According to DD-PBE0 on HSE06 geometries, the complex formed by an Al-for-Si substitution and a vacant C site (Al_Si–Vac_C) in 3C-carborundum (3C polytype, charge 0, spin 1/2, about Cs symmetry, nucleus: C with 4 Si at 1.88 to 1.90 Å, 1.9 Å from the atom with the most spin) has a ¹³C Fermi contact term a of 14.2 MHz, a dipolar part of the ¹³C hyperfine interaction, (A∥ − A_iso)/2 of 2.17 MHz and a local spin population from Voronoi analysis of 0.022 electrons.
According to ωB97M-V//r²SCAN+rVV10, a neutral N atom on As's site in adsorbate-free GaAs(111)A in its (2×2) phase (1.66 nm² surface cell) (remark: r2SCAN+rVV10 missed its lab check) has an energy of segregation from the sixth to the second atomic layer at a threefold site, negative when favourable of -0.36 eV.